Computed values

According to HSE06 ΔSCF on r2SCAN+rVV10 geometries, an In atom (bonded to 3 Cl, and to 2 O of the surface) of intact adsorbed InCl3 on amorphous InGaZnO4 with 6.9 OH per nm² (coverage 0.86 per nm²) (remark: its lab check passed, but had no case like this; one small patch, and a learned potential made the glass; the surface is metastable, as it has a lower form; partly dissociated, with a bond stretched by over 18%; its calibration, in a metal, may not carry over; a bond of the surface opens) has an In 3d5/2 BE (vs. E_vac of the adsorbate-free surface, one-point calibration to experiment) of 450.41 eV.

According to HSE06 ΔSCF on r2SCAN+rVV10 geometries, a surface In atom (bonded to 5 O, and to O of the adsorbate; 1.3 Å below the adsorbate-free surface's top heavy atom; one of 2 alike) beside the adsorbed product of the step MoO2Cl2 → MoO2Cl* + Cl* on clean bixbyite In2O3(111) surface (coverage = 0.56/nm2) (remark: its lab check passed, but had no case like this; its calibration, in a metal, may not carry over; the product may have lower forms) has an In 3d5/2 BE (vs. E_vac of the adsorbate-free surface, one-point calibration to experiment) of 449.45 eV.